First-principles data

## Au2BaS4Sn (I222, no. 23), T = 600 K
r2SCAN+rVV10 results
cubic anharmonic force as a percentage of the harmonic force at classical thermal displacements: 30
% of heat-carrying phonon scattering from 4ph processes: 23
Wigner coherence term as a percentage of total κL: 20

## rhombohedral CNi3, T = 300 K
DFT-r2SCAN results
cubic anharmonic force as a percentage of the harmonic force at classical thermal displacements: 20
% of heat-carrying phonon scattering from 4ph processes: 15
Wigner coherence term as a percentage of total κL: 5

## Rb10SrSn12 (I-43m), at 300 K
DFT-r2SCAN results
cubic anharmonic force as a percentage of the harmonic force at classical thermal displacements: 24
% of heat-carrying phonon scattering from 4ph processes: 7
Wigner coherence term as a percentage of total κL: 27

## CoMn2Ti2S8 (C2/m), at 600 K
DFT-r2SCAN results
cubic anharmonic force as a percentage of the harmonic force at classical thermal displacements: 27
% of heat-carrying phonon scattering from 4ph processes: 11
Wigner coherence term as a percentage of total κL: 29

## BaO8S2Zn (P-3, no. 147), T = 300 K
DFT-r2SCAN results
cubic anharmonic force as a percentage of the harmonic force at classical thermal displacements: 13
% of heat-carrying phonon scattering from 4ph processes: 15
Wigner coherence term as a percentage of total κL: 17

## MgO4RhSc (Imma, no. 74), T = 600 K
DFT-r2SCAN results
cubic anharmonic force as a percentage of the harmonic force at classical thermal displacements: 22
% of heat-carrying phonon scattering from 4ph processes: 8
Wigner coherence term as a percentage of total κL: 4

## Al4MnSe8Zn (P-4, no. 81), T = 300 K
r2SCAN+rVV10 results
cubic anharmonic force as a percentage of the harmonic force at classical thermal displacements: 17
% of heat-carrying phonon scattering from 4ph processes: 7
Wigner coherence term as a percentage of total κL: 1

## Cu2GeSe4Zn (I-4, no. 82), T = 300 K
DFT-r2SCAN results
cubic anharmonic force as a percentage of the harmonic force at classical thermal displacements: 22
% of heat-carrying phonon scattering from 4ph processes: 14
Wigner coherence term as a percentage of total κL: 2

## fluorite-type PtAl2 (Fm-3m), at 600 K
DFT-r2SCAN results
cubic anharmonic force as a percentage of the harmonic force at classical thermal displacements: 29
% of heat-carrying phonon scattering from 4ph processes: 26
Wigner coherence term as a percentage of total κL: 2

## AsBiSr2Zn (P2_1/m, no. 11), T = 300 K
r2SCAN+rVV10 results
cubic anharmonic force as a percentage of the harmonic force at classical thermal displacements: 21
% of heat-carrying phonon scattering from 4ph processes: 10
Wigner coherence term as a percentage of total κL: 6

## Ni3P (I-4), at 600 K
DFT-r2SCAN results
cubic anharmonic force as a percentage of the harmonic force at classical thermal displacements: 28
% of heat-carrying phonon scattering from 4ph processes: 12
Wigner coherence term as a percentage of total κL: 29

## Ruddlesden-Popper Al2La2O7Sr, T = 600 K
DFT-r2SCAN results
cubic anharmonic force as a percentage of the harmonic force at classical thermal displacements: 16
% of heat-carrying phonon scattering from 4ph processes: 21
Wigner coherence term as a percentage of total κL: 21

## Al5P3S3 (Pmm2, no. 25), T = 300 K
DFT-r2SCAN results
cubic anharmonic force as a percentage of the harmonic force at classical thermal displacements: 16
% of heat-carrying phonon scattering from 4ph processes: 11
Wigner coherence term as a percentage of total κL: 0.00

## AlSeSi (R-3m, no. 166), T = 600 K
r2SCAN+rVV10 results
cubic anharmonic force as a percentage of the harmonic force at classical thermal displacements: 22
% of heat-carrying phonon scattering from 4ph processes: 13
Wigner coherence term as a percentage of total κL: 1

## Co (Fm-3m, no. 225), T = 600 K
DFT-r2SCAN results
cubic anharmonic force as a percentage of the harmonic force at classical thermal displacements: 22
% of heat-carrying phonon scattering from 4ph processes: 30
Wigner coherence term as a percentage of total κL: 1

## Ba6PtTi5O18 (P3m1), at 600 K
DFT-r2SCAN results
cubic anharmonic force as a percentage of the harmonic force at classical thermal displacements: 20
% of heat-carrying phonon scattering from 4ph processes: 22
Wigner coherence term as a percentage of total κL: 53

## Ba2Mn2O5 (Pbam), at 300 K
r2SCAN+U results
cubic anharmonic force as a percentage of the harmonic force at classical thermal displacements: 16
% of heat-carrying phonon scattering from 4ph processes: 4
Wigner coherence term as a percentage of total κL: 5

## MgCd3Te4 (Amm2), at 300 K
r2SCAN+rVV10 results
cubic anharmonic force as a percentage of the harmonic force at classical thermal displacements: 24
% of heat-carrying phonon scattering from 4ph processes: 31
Wigner coherence term as a percentage of total κL: 2

## CdHg2S3 (Cmc2_1, no. 36), T = 300 K
r2SCAN+rVV10 results
cubic anharmonic force as a percentage of the harmonic force at classical thermal displacements: 26
% of heat-carrying phonon scattering from 4ph processes: 40
Wigner coherence term as a percentage of total κL: 27

## MgTaNbO6 (P21212), at 300 K
DFT-r2SCAN results
cubic anharmonic force as a percentage of the harmonic force at classical thermal displacements: 14
% of heat-carrying phonon scattering from 4ph processes: 3
Wigner coherence term as a percentage of total κL: 9

## beta-BaMo2O9Te, T = 300 K
DFT-r2SCAN results
cubic anharmonic force as a percentage of the harmonic force at classical thermal displacements: 14
% of heat-carrying phonon scattering from 4ph processes: 15
Wigner coherence term as a percentage of total κL: 35

## CsTlY2S4 (P-6m2), at 300 K
r2SCAN+rVV10 results
cubic anharmonic force as a percentage of the harmonic force at classical thermal displacements: 19
% of heat-carrying phonon scattering from 4ph processes: 15
Wigner coherence term as a percentage of total κL: 3

## O7Si2Sr2Zn (P-42_1m, no. 113), T = 300 K
DFT-r2SCAN results
cubic anharmonic force as a percentage of the harmonic force at classical thermal displacements: 14
% of heat-carrying phonon scattering from 4ph processes: 10
Wigner coherence term as a percentage of total κL: 16

## alpha-IrSn4, T = 300 K
DFT-r2SCAN results
cubic anharmonic force as a percentage of the harmonic force at classical thermal displacements: 18
% of heat-carrying phonon scattering from 4ph processes: 4
Wigner coherence term as a percentage of total κL: 7